Computed values

1. Nb2N [P-31m], dissolved Co, rich limits set by the pure elements or spontaneous vacancies, ignoring other compounds: r2SCAN meta-GGA (remark: this method missed its lab check; this route is in doubt) activation energy for Nb-vacancy-mediated diffusion at equilibrium under Nb-rich conditions, referenced to the most stable site 5.38 eV, equilibrium activation energy Q for diffusion via Nb vacancies in the N-rich limit, measured from its lowest-energy site 3.81 eV
2. niobium(III) nitride [P$\bar{6}$m2, no. 187], Cu dissolved, chemical-potential range limited by precipitation of the pure elements or by vacancies forming spontaneously, without other compounds as competing phases: r2SCAN meta-GGA (remark: this method missed its lab check) activation energy for Nb-vacancy-mediated diffusion at equilibrium under Nb-rich conditions, referenced to the most stable site 5.47 eV, equilibrium activation energy Q for diffusion via N vacancies in the Nb-rich limit, measured from its lowest-energy site 5.80 eV, equilibrium activation energy Q for diffusion via Nb vacancies in the N-rich limit, measured from its lowest-energy site 2.81 eV, activation energy for N-vacancy-mediated diffusion at equilibrium under N-rich conditions, referenced to the most stable site 13.77 eV